Calculated properties

Ce2Ir5B4 (Fmmm, No. 69); r2SCAN; g(EF) 0.51 per eV per atom
Mg4Pt3Zn (I4/mmm, No. 139); r2SCAN; unscreened plasma frequency 6.29 eV; root-mean-square Fermi velocity 9.06 ×10⁵ m/s; figure of merit ρ0λ 12.0 ×10⁻¹⁶ Ω m²; minimum plasma energy ħω_p 5.96 eV; maximum Drude plasma frequency 6.90 eV; resistivity–mean free path product along the best axis 10.7 ×10⁻¹⁶ Ω m²